Simulation summary

CsZnVO₄·H₂O (P1) by r2SCAN → modulus of rigidity 21 GPa, elastic modulus 55 GPa
MgCdP₄ (Pc) by r2SCAN+rVV10 → modulus of rigidity 26 GPa, elastic modulus 69 GPa
Mn₄Al₃Si₅ (P4mm) by r2SCAN → modulus of rigidity 138 GPa, elastic modulus 331 GPa
Co₄Pt (I4/m) by r2SCAN → modulus of rigidity 85 GPa, elastic modulus 223 GPa
MnNb₃Se₆ (P6₃22) by r2SCAN → modulus of rigidity 45 GPa, elastic modulus 109 GPa
TiVB₄ (P6/mmm) by r2SCAN → modulus of rigidity 263 GPa, elastic modulus 599 GPa
FeVF₄ (Cmmm) by r2SCAN+U → modulus of rigidity 33 GPa, elastic modulus 90 GPa
Sc₃Ti₄N₇ (R3) by r2SCAN → modulus of rigidity 187 GPa, elastic modulus 452 GPa
Sc3Ge2Se3 (I4/mmm) by r2SCAN → modulus of rigidity 53 GPa, elastic modulus 131 GPa
Sc₂FeC₂ (I4/mmm) by r2SCAN → modulus of rigidity 85 GPa, elastic modulus 211 GPa
TbReCo (Imma) by r2SCAN → modulus of rigidity 53 GPa, elastic modulus 141 GPa
Ni₇GeO₁₂ (R3) by r2SCAN+U → modulus of rigidity 108 GPa, elastic modulus 277 GPa
TlGeTe₂ (P2₁/c) by r2SCAN → modulus of rigidity 7 GPa, elastic modulus 18 GPa
Ti₂Nb₂Te (P4/nmm) by r2SCAN+rVV10 → modulus of rigidity 39 GPa, elastic modulus 99 GPa
BaPbMnTiO₆ (R3m) by r2SCAN+U → modulus of rigidity 76 GPa, elastic modulus 185 GPa
Co₆NiCuB₄ (Pm) by r2SCAN → modulus of rigidity 125 GPa, elastic modulus 322 GPa
Cu₃MoO₆ (Ia-3) by r2SCAN+U → modulus of rigidity 70 GPa, elastic modulus 185 GPa
Zr₂Al₅Si (P2₁/m) by r2SCAN → modulus of rigidity 95 GPa, elastic modulus 224 GPa
Rb₈AuIn₁₁ (P6₃/m) by r2SCAN → modulus of rigidity 8 GPa, elastic modulus 21 GPa
CsB3Se5 (P212121) by r2SCAN+rVV10 → modulus of rigidity 10 GPa, elastic modulus 23 GPa
GaSeCl (P3m1) by r2SCAN+rVV10 → modulus of rigidity 15 GPa, elastic modulus 38 GPa
GdTiNbO₆ (Pna2₁) by r2SCAN → modulus of rigidity 92 GPa, elastic modulus 237 GPa
MgGeN₂ (I-42d) by r2SCAN+rVV10 → modulus of rigidity 86 GPa, elastic modulus 220 GPa
half-Heusler ZrPdPb (F-43m) by r2SCAN → modulus of rigidity 53 GPa, elastic modulus 137 GPa